formula	symmetry	case	functional	remark	largest spin moment on one atom [μB]	observed
cubic perovskite NiKF₃	-	-	r2SCAN0	-	1.848	ordered moment = 2.2 μB (cubic, for Ni, 4.2 K)
CsCl-type SiCo	Pm3̄m	Pt_Co, substitution level 1/16	DFT (PBEsol)	-	0.549	-
barium manganese oxide (Ba₂MnO₃)	C2/c	-	r2SCAN+rVV10	not the ground state	3.815	-
ordered W₀.₅Mo₀.₅Se₂	P1̄	Sb_Mo, substitution level 1/4	PBE+D3(BJ)	-	0.256	-